Computed values

Co2ZrSi2 in I4/mmm, Hf substituting for Co, 1 in 10
functional: DFT (LDA)
remark: doubtful: it includes the strain energy of another functional's geometry
substitution energy: 2.26 eV